First-principles data

compound	space group	case	functional	calculated band gap [eV]
Li2TaNbO6	R-3	at 2.5 GPa	r2SCAN	3.26